Task: estimate the r²SCAN + spin-orbit coupling result for n-type conduction in Cu2CdO4 (I41/a, no. 88) (remark: The undoped crystal's own electrons and holes change the coefficient by 10 μV/K or more up to 10¹⁹ per cm³ at 600 K and up to 10²⁰ at 900 K, and the second set's often at heavier doping and lower temperature too. Those values hang on the gap, and on giving electrons and holes the same relaxation time. r2SCAN usually makes a gap too narrow. HSE06 gives these bands a gap of 1.76 eV).
Answer: Seebeck coefficient at 300 K and a carrier concentration of 1e+18 cm⁻³ -628 uV/K, Seebeck coefficient at 300 K and a carrier concentration of 1e+19 cm⁻³ -430 uV/K, Seebeck coefficient at 300 K and a carrier concentration of 1e+20 cm⁻³ -233 uV/K and Seebeck coefficient at 300 K and a carrier concentration of 1e+21 cm⁻³ -66 uV/K

Task: estimate the GGA-PBEsol result for Heusler Rh2MnSn (Fm-3m).
Answer: minority-spin electron-phonon coupling constant λ 0.19 and λtr (minority spin) 0.20

Q: What does r²SCAN give for orthorhombic lanthanum rhodate?
A: The Fröhlich coupling constant α for electrons is 1.83, the polaronic binding energy of a conduction electron is 79 meV, the m*_pol (electron) is 3.2 mₑ, the hole Fröhlich coupling constant is 1.44, the hole polaron binding energy is 62 meV and the polaron-renormalised hole mass is 2.5 mₑ.

Task: estimate the r²SCAN + spin-orbit coupling result for holes in monoclinic erbium niobate.
Answer: Seebeck coefficient at 300 K and a carrier concentration of 1e+18 cm⁻³ 629 uV/K, Seebeck coefficient at 300 K and a carrier concentration of 1e+19 cm⁻³ 431 uV/K, Seebeck coefficient at 300 K and a carrier concentration of 1e+20 cm⁻³ 241 uV/K and Seebeck coefficient at 300 K and a carrier concentration of 1e+21 cm⁻³ 101 uV/K

Task: estimate the r²SCAN+rVV10 and r²SCAN result for MoTe4Br (P-1, no. 2).
Answer: frequency of the strongest IR mode 72 cm-1, IIR of the strongest band 269 km/mol, infrared intensity sum 615 km/mol and highest polar longitudinal optical phonon frequency 277 cm-1

Q: What does r²SCAN give for KNaGdTaO5 (P4/nmm, no. 129)?
A: The computed minimum vertical gap between the valence and conduction bands is 3.72 eV and the bandgap calculated with spin–orbit coupling (SOC) is 3.70 eV.

Q: What does r²SCAN + spin-orbit coupling give for n-type conduction in magnesium sesquicarbide (Mg2C3) (C2/m, no. 12)?
A: The Seebeck coefficient at 600 K and a carrier concentration of 1e+18 cm⁻³ is -555 uV/K, the Seebeck coefficient at 600 K and a carrier concentration of 1e+19 cm⁻³ is -361 uV/K, the Seebeck coefficient at 600 K and a carrier concentration of 1e+20 cm⁻³ is -198 uV/K and the Seebeck coefficient at 600 K and a carrier concentration of 1e+21 cm⁻³ is -89 uV/K.

Task: estimate the r²SCAN result for PrCd3P3 (P63/mmc).
Answer: highest polar longitudinal optical phonon frequency 321 cm-1